DFT results

crystal & symmetry & system & functional & result \\
\hline
zirconium cobalt bismuth antimonide Zr$_4$Co$_4$BiSb$_3$ & P$\bar{4}$3m, #215 & - & GGA-PBE & unit-cell edge length a 6.128 Å; density 8.479 g cm⁻³; average nearest-neighbor distance 2.642 Å \\
Nb$_8$CN$_7$ & C2/m, #12 & -0.5% uniaxial deformation along [100] & r²SCAN & unit-cell edge length a 10.29 Å; unit-cell edge length b 5.983 Å; c-axis lattice parameter 7.569 Å; density 8.294 g cm⁻³; average nearest-neighbor distance 2.202 Å; shortest Nb–neighbor distance in the first coordination shell 2.200 Å \\
BaMnGe3O9 & P-6c2 & - & PBE+U & unit-cell edge length a 6.845 Å; c-axis lattice parameter 10.16 Å \\
GaBBi$_2$ & P3m1, #156 & +1.6% equibiaxial strain in (0001) & GGA-PBE & unit-cell edge length a 4.255 Å; c-axis lattice parameter 7.046 Å; density 7.494 g cm⁻³; average nearest-neighbor distance 2.523 Å; shortest Ga–neighbor distance in the first coordination shell 2.705 Å; longest center-to-vertex distance in the Ga coordination polyhedron 2.782 Å \\